First-principles data

Q: What does r2SCAN give for monoclinic Al2S3 (aluminum sulfide) (C2/m)?
A: The volume is 19 Å³/atom.

Task: estimate the r2SCAN+U result for rhombohedral BaLi2Mg6O20Ti6 (R-3).
Answer: volume 11 Å³/atom

Q: What does r2SCAN give for Ca3NF3 (Pm-3m)?
A: The volume is 16 Å³/atom.

Task: estimate the r2SCAN result for tetragonal AlBCuN4P (I-4).
Answer: volume 9 Å³/atom

Q: What does r2SCAN give for orthorhombic AgLaPd5S8Th (Pmmm)?
A: The volume is 20 Å³/atom.

Q: What does r2SCAN give for VNiSi (P4/nmm)?
A: The volume is 12 Å³/atom.

Q: What does r2SCAN+rVV10 give for monoclinic Na3Ba2Th3F18 (sodium barium thorium fluoride) (Cm)?
A: The volume is 15 Å³/atom.

Task: estimate the HSEsol result for monoclinic Mg5O4Te (C2).
Answer: volume 18 Å³/atom

Q: What does r2SCAN give for HfSn2O6 (Cmmm)?
A: The volume is 12 Å³/atom.

Task: estimate the r2SCAN+rVV10 result for CsPt2Se3 (R-3m).
Answer: volume 28 Å³/atom

Task: estimate the r2SCAN result for trigonal Ta2Pd2C (tantalum palladium carbide) (P-3m1).
Answer: volume 14 Å³/atom

Q: What does r2SCAN give for tetragonal HfFe2Si2 (hafnium iron silicide) (I4/mmm) (nonmagnetic calculation)?
A: The volume is 13 Å³/atom.

Task: estimate the r2SCAN+rVV10 result for tetragonal ZnCoS2 (zinc cobalt sulfide) (I-42d).
Answer: volume 19 Å³/atom

Task: estimate the r2SCAN result for orthorhombic Ga8Al7PbAs16 (gallium aluminum lead arsenide) (Fmm2).
Answer: volume 23 Å³/atom

Task: estimate the r2SCAN result for triclinic In17Mo2NbO36Tc (P1).
Answer: volume 12 Å³/atom

Q: What does r2SCAN give for triclinic MnO28Sn2V8W (P-1)?
A: The volume is 16 Å³/atom.